DFT results

formula & space group & case & functional & remark & log₁₀ c$_v$ for 50% H trapping at 100 °C (c$_v$ in vacancies per host atom) & log₁₀ c$_v$ for 50% H trapping at 400 °C (c$_v$ in vacancies per host atom) & log₁₀ c$_v$ for 50% H trapping at 800 °C (c$_v$ in vacancies per host atom) \\
\hline
cubic cobalt disilicide (CoSi$_2$) & Fm$\bar{3}$m, cubic & H trapped at a vacancy of Co & r²SCAN & not checked against measurements & -6.8 & -4.1 & -2.8 \\